Calculated properties

Formula & Symmetry & Case & Method & Remark & γ$_{surf}$ [J m⁻²] \\
\hline
Zr3S & Cmcm & (010) surface, 10.0 Å film & PET-MAD-S 1.6 (machine-learned potential) & - & 1.72 \\
Al$_4$CuAg$_2$Ir(11$\bar{2}$0) surface & P3m1 & 4.2 Å film & HSE & doubtful: it includes the strain energy of another functional's geometry & 1.23 \\
Ta3In2Se6 & R32 & (10-11) surface, 5.0 Å film & GGA-PBEsol & - & 0.88 \\
AlTaSi(0001) surface & P3$_2$12 & 11.2 Å film & rev-vdW-DF2 & doubtful: it includes the strain energy of another functional's geometry & 2.23 \\
SnPd$_2$P(010) surface & Pnma & 9.2 Å film & GGA-PBEsol & - & 1.14 \\
GaIr$_3$Sc$_2$(10$\bar{1}$0) surface & P$\bar{3}$m1 & 3.8 Å film & rev-vdW-DF2 & doubtful: it includes the strain energy of another functional's geometry & 2.25 \\
CaCoF4 & I41/a & (001) surface, 10.9 Å film & DFT-LDA & doubtful: it includes the strain energy of another functional's geometry & 0.76 \\
BiSc$_3$Te$_2$(001) surface & Immm & 6.2 Å film & r²SCAN & - & 0.74 \\
HgGa2Se2 & C2/m & (010) surface, 7.5 Å film & HSE & doubtful: it includes the strain energy of another functional's geometry & 0.47 \\
InRh$_2$Hf$_2$(101) surface & P4/mbm & 10.3 Å film & r²SCAN & - & 1.86 \\
Mo$_8$W$_2$Nb(100) surface & C2/m & 16.8 Å film & HSE & doubtful: it includes the strain energy of another functional's geometry & 3.88 \\
CuHfGe$_2$(101) surface & P4/nmm & 6.9 Å film & DFT-LDA & doubtful: it includes the strain energy of another functional's geometry & 1.94 \\